{"compound": "Sr4TiN4", "space_group": "P-1", "method": "HSE06", "magnetic moment per atom [μ_B/atom]": 0.0}
{"compound": "MgZr₆O₁₂", "space_group": "R-3, No. 148", "method": "r2SCAN+rVV10", "magnetic moment per atom [μ_B/atom]": 0.1}
{"compound": "CdZnGe₂As₄", "space_group": "I-4, No. 82", "method": "vdW-DF-cx", "magnetic moment per atom [μ_B/atom]": 0.0}
{"compound": "Fe3Co7", "space_group": "C2/m", "method": "r2SCAN+rVV10", "magnetic moment per atom [μ_B/atom]": 2.2}
{"compound": "MoAl₄", "space_group": "Cm, No. 8", "method": "r2SCAN", "magnetic moment per atom [μ_B/atom]": 0.0}
{"compound": "MnCoAl2", "space_group": "P4/mmm", "method": "r2SCAN", "magnetic moment per atom [μ_B/atom]": 0.6}
{"compound": "Dy₂Ni₂Cd₃", "space_group": "Cmmm, No. 65", "method": "r2SCAN", "remark": "4f moments left out", "magnetic moment per atom [μ_B/atom]": 0.0}
{"compound": "LuSF", "space_group": "R-3m", "method": "HSE06", "magnetic moment per atom [μ_B/atom]": 0.0}
{"compound": "NiIrSi", "space_group": "F-43m, No. 216", "method": "r2SCAN", "magnetic moment per atom [μ_B/atom]": 0.0}
{"compound": "LiZnPO4", "space_group": "Pna21", "method": "r2SCAN", "magnetic moment per atom [μ_B/atom]": 0.0}
{"compound": "Nb", "space_group": "Im-3m", "method": "r2SCAN", "magnetic moment per atom [μ_B/atom]": 0.0}
{"compound": "K₂As₂P", "space_group": "Fmmm, No. 69", "method": "r2SCAN+rVV10", "magnetic moment per atom [μ_B/atom]": 0.0}
{"compound": "Cd₂ScSbO₆", "space_group": "R3, No. 146", "method": "r2SCAN", "magnetic moment per atom [μ_B/atom]": 0.0}
{"compound": "Rb₃MgH₅", "space_group": "I4/mcm, No. 140", "method": "r2SCAN+rVV10", "magnetic moment per atom [μ_B/atom]": 0.0}
{"compound": "tetragonal barium tungstate", "method": "r2SCAN+rVV10", "magnetic moment per atom [μ_B/atom]": 0.0}
{"compound": "La2PtGa", "space_group": "Amm2", "method": "r2SCAN", "magnetic moment per atom [μ_B/atom]": 0.0}
{"compound": "Cd₂MnS₃", "space_group": "Cm, No. 8", "method": "r2SCAN", "magnetic moment per atom [μ_B/atom]": 0.0}
{"compound": "NiAs-type magnesium selenide", "method": "r2SCAN+rVV10", "magnetic moment per atom [μ_B/atom]": 0.0}
{"compound": "TlTiSbO₆", "space_group": "P312, No. 149", "method": "HSE06", "magnetic moment per atom [μ_B/atom]": 0.0}
{"compound": "Ti₂CdC", "space_group": "P6₃/mmc, No. 194", "method": "PBEsol", "magnetic moment per atom [μ_B/atom]": 0.0}
{"compound": "Li₅InS₄", "space_group": "P2₁/m, No. 11", "method": "r2SCAN+rVV10", "magnetic moment per atom [μ_B/atom]": 0.0}
{"compound": "Ag2InBSe4", "space_group": "I-4", "method": "r2SCANh", "magnetic moment per atom [μ_B/atom]": 0.0}
{"compound": "Cu₃Mo₂O₈(OH)₂", "space_group": "P-1, No. 2", "method": "r2SCAN+U", "remark": "the magnetic order is undecided", "magnetic moment per atom [μ_B/atom]": 0.0}
{"compound": "YScSi", "space_group": "I4/mmm, No. 139", "method": "r2SCAN", "magnetic moment per atom [μ_B/atom]": 0.3}